| compound | symmetry | system | method | remark | result |
|---|---|---|---|---|---|
| NaKRb3CsAs2 | P3m1 | - | PET-OMat-S (machine-learned potential) | - | transverse sound velocity v_t of the polycrystalline aggregate 1.171 km/s; Debye characteristic temperature from elastic data 113.4 K |
| (110)-oriented AgZrMg surface | P4/nmm | 11.6 Å thick layer | HSE12 | doubtful: it includes the strain energy of another functional's geometry | specific surface energy 1.46 J/m2 |
| (001)-oriented Y6Mg2C surface | C2/m | 22.7 Å thick layer | PET-OMat-S (machine-learned potential) | - | specific surface energy 0.73 J/m2 |
| (110)-oriented Ni5Sc4Ca surface | P4/mmm | 9.0 Å thick layer | HSE | - | electronic density of states near the Fermi level (within about 0.2 eV) 0.494 states/eV per atom |
| Ag4SiO4 | P42/n | - | HSE | - | computed direct gap E_g,dir 2.276 eV |
| (100)-oriented Pb2OF2 surface | P42/nmc | 12.3 Å thick layer | HSE | - | computed direct gap E_g,dir 4.443 eV |
| RhBa4As | P-1 | - | r²SCAN | - | electronic density of states near the Fermi level (within about 0.4 eV) 0.643 states/eV per atom |
| NbTi3Zr3N7 | Cm | O incorporated on the N sublattice (site 1 of 7), 1-in-21 replacement | r²SCAN | - | ΔE_sub -1.73 eV |
| NbTaY2O8 | P2 | - | GGA-PBEsol | doubtful | hole effective mass m_h* harmonically averaged over directions 1.761 m0 |
| (100)-oriented uranium disilicide surface | I41/amd | 3.8 Å thick layer | optB86b-vdW | doubtful: it includes the strain energy of another functional's geometry | specific surface energy 2.06 J/m2 |
| Ti2Hf3S2Se8 | P3m1 | neutral missing Hf atom (site 3 of 3), 45-atom cell, μ_i = μ_i(pure element) | r²SCAN+D3(BJ) | - | defect formation enthalpy ΔH_f 8.03 eV |
| AuGa5Te8 | P-42m | - | PBEsol+D3(BJ) | - | computed electronic gap between occupied and empty levels 0.159 eV |
| Ba4SeTe3 | Pmmm | neutral missing Ba atom (site 3 of 3), 32-atom cell, μ_i = μ_i(pure element) | GGA-PBEsol | doubtful | defect formation enthalpy ΔH_f 6.24 eV |
| BiGaCo2Nb2 | I-42d | neutral Nb antisite on the Ga site, 24-atom supercell | HSE | - | computed widest DOS gap near the Fermi level E_F 0.536 eV; computed electronic gap between occupied and empty levels 0.536 eV; total spin magnetic moment of the cell 2 μB; largest single-site spin moment (m_max) 0.953 μB |
| (10-11)-oriented Mo6V surface | R-3m | 3.7 Å thick layer | HSE | - | computed E_g 0.00 eV |
| BiIn4Sb3 | I4mm | - | OFR2 | - | volume per atom 28.7 Å^3/atom |
| Sc2HfIn3 | P4/mmm | - | GGA-PBEsol | - | electronic density of states near the Fermi level (within about 0.2 eV) 0.952 states/eV per atom; G_VRH 47.24 GPa; modulus of elasticity (Hill average) 119.4 GPa; second-order elastic constant C11 131.9 GPa; second-order elastic constant C12 47.29 GPa; second-order elastic constant C13 69.68 GPa |
| GaY4TeSe2 | P2/m | neutral Ga antisite on the Te site, 32-atom cell, μ_i = μ_i(pure element) | vdW-DF3-opt2 | doubtful: it includes the strain energy of another functional's geometry | defect formation enthalpy ΔH_f 1.76 eV |
| Ru2ZrSi2 | I4/mmm | - | HSE | - | electronic density of states near the Fermi level (within about 0.2 eV) 0.255 states/eV per atom |
| Sc6Ge2PS3 | P-1 | O substituting for S (site 1 of 2), 1 in 9 | r²SCAN | - | ΔE_sub -0.38 eV |
| (100)-oriented ZnHg3CdTe5 surface | Imm2 | 4.5 Å thick layer | GGA-PBEsol | - | electron affinity 3.64 eV |
| Ag9Cu | Pmmm | (110) surface, 4.6 Å film | GGA-PBEsol | - | computed E_g 0.00 eV |
| SnIn2CdAs2P2 | Fmm2 | - | PBEsol+D3(BJ) | - | energy relative to the composition-weighted average of CdIn2SnAs4 and CdIn2SnP4 in their I-42m forms 4.503 meV per atom |
| CsCl-type uranium monoantimonide | - | Bi incorporated on the Sb sublattice, 1-in-16 replacement | GGA-PBEsol | - | ΔE_sub 0.65 eV |